{"compound": "gaseous WCl2Br3", "system": "name: tribromodichlorotungsten", "method": "ωB97X-D3(BJ)", "ZPE [eV]": 0.149, "lowest vibrational frequency in the harmonic approximation [1/cm]": 34, "largest harmonic wavenumber [1/cm]": 437}
{"compound": "gaseous GeHMe2Cl⁺", "system": "doublet, cation of: chlorodimethylgermane", "method": "ωB97X-D3(BJ)", "ZPE [eV]": 2.189}
{"compound": "gaseous Ir(PMe3)⁺", "system": "triplet, cation of: (trimethylphosphine)iridium", "method": "ωB97X-D3(BJ)", "ZPE [eV]": 3.146}
{"compound": "gaseous Sn(O)H", "system": "name: hydridooxotin", "method": "ωB97X-D3(BJ)", "ZPE [eV]": 0.168}
{"compound": "gaseous SiF2I2⁺", "system": "doublet, cation of: difluorodiiodosilane", "method": "ωB97X-D3(BJ)", "ZPE [eV]": 0.226, "lowest vibrational frequency in the harmonic approximation [1/cm]": 105, "largest harmonic wavenumber [1/cm]": 1064}
{"compound": "gaseous GaF3(NHMe2)⁻", "system": "doublet, in loosely held pieces, anion of: (dimethylamine)trifluorogallium", "method": "ωB97X-D3(BJ)", "ZPE [eV]": 2.703}
{"compound": "gaseous FeCl(CO)⁺", "system": "quintet, cation of: carbonylchloroiron", "method": "ωB97X-D3(BJ)", "ZPE [eV]": 0.230}
{"compound": "gaseous Ta(tBu)Cl4⁻", "system": "doublet, anion of: (tert-butyl)tetrachlorotantalum", "method": "ωB97X-D3(BJ)", "ZPE [eV]": 3.418}
{"compound": "gaseous WSCl3⁻", "system": "triplet, anion of: trichlorosulfidotungsten", "method": "ωB97X-D3(BJ)", "ZPE [eV]": 0.125, "lowest vibrational frequency in the harmonic approximation [1/cm]": 17, "largest harmonic wavenumber [1/cm]": 534}
{"compound": "gaseous RuH(PF3)", "system": "name: hydrido(trifluorophosphine)ruthenium", "method": "ωB97X-D3(BJ)", "ZPE [eV]": 0.476, "lowest vibrational frequency in the harmonic approximation [1/cm]": 182, "largest harmonic wavenumber [1/cm]": 2144}
{"compound": "gaseous Ru(CO)(PH3)", "system": "name: carbonyl(phosphine)ruthenium", "method": "ωB97X-D3(BJ)", "remark": "a ground state's spin is unsure", "ZPE [eV]": 0.954, "lowest vibrational frequency in the harmonic approximation [1/cm]": 34, "largest harmonic wavenumber [1/cm]": 2478}
{"compound": "gaseous WF6(NHMe2)⁻", "system": "doublet, in loosely held pieces, anion of: (dimethylamine)hexafluorotungsten", "method": "ωB97X-D3(BJ)", "ZPE [eV]": 2.889}
{"compound": "gaseous BiH2", "system": "name: bismuth dihydride", "method": "ωB97X-D3(BJ)", "ZPE [eV]": 0.282}
{"compound": "gaseous TiBr4⁻", "system": "doublet, anion of: titanium tetrabromide", "method": "ωB97X-D3(BJ)", "ZPE [eV]": 0.094, "lowest vibrational frequency in the harmonic approximation [1/cm]": 30, "largest harmonic wavenumber [1/cm]": 355}
{"compound": "gaseous TiF4(OH2)⁺", "system": "doublet, in loosely held pieces, cation of: aquatetrafluorotitanium", "method": "ωB97X-D3(BJ)", "remark": "DFT may falsely share the charge between the ion's pieces", "ZPE [eV]": 0.779, "lowest vibrational frequency in the harmonic approximation [1/cm]": 31, "largest harmonic wavenumber [1/cm]": 3576}
{"compound": "gaseous ZrF(NMe2)2⁺", "system": "singlet, cation of: bis(dimethylamido)fluorozirconium", "method": "ωB97X-D3(BJ)", "ZPE [eV]": 4.551}
{"compound": "gaseous Nb(vinyl)Cl4", "system": "name: tetrachloro(vinyl)niobium", "method": "ωB97X-D3(BJ)", "ZPE [eV]": 1.298}
{"compound": "gaseous V(NMe2)⁺", "system": "quartet, cation of: (dimethylamido)vanadium", "method": "ωB97X-D3(BJ)", "ZPE [eV]": 2.224}
{"compound": "gaseous AlOCl", "system": "name: chlorooxoaluminium", "method": "ωB97X-D3(BJ)", "ZPE [eV]": 0.126}
{"compound": "gaseous BeBr2⁻", "system": "doublet, anion of: beryllium dibromide", "method": "ωB97X-D3(BJ)", "ZPE [eV]": 0.072}
{"compound": "gaseous SnMe(OH)", "system": "name: hydroxo(methyl)tin", "method": "ωB97X-D3(BJ)", "ZPE [eV]": 1.315, "largest harmonic wavenumber [1/cm]": 3895}
{"compound": "gaseous Pt(MeCp)Me", "system": "name: methyl(methylcyclopentadienyl)platinum", "method": "ωB97X-D3(BJ)", "remark": "a ground state's spin is unsure", "ZPE [eV]": 4.014}
{"compound": "gaseous Mo(C6H6)(CO)2⁻", "system": "doublet, anion of: (benzene)dicarbonylmolybdenum", "method": "ωB97X-D3(BJ)", "ZPE [eV]": 3.178}
{"compound": "gaseous GaH(NMe2)2⁺", "system": "doublet, cation of: bis(dimethylamido)hydridogallium", "method": "ωB97X-D3(BJ)", "ZPE [eV]": 4.651}